tetragonal Ge$_2$Si (space group I4/mcm) by GGA-PBEsol -> ΔE$_f$ 0.33 eV per atom
BaSrCu3O5 (space group C2/m), C2/m order with 100% unlike pairs by LDA (remark: doubtful: it includes the strain energy of another functional's geometry) -> ΔE$_f$ -1.76 eV per atom